r2SCAN meta-GGA gives Ho2Sn2O7 [Fd-3m] a proportion of tin s states at the bottom of the conduction band of 32.7 %.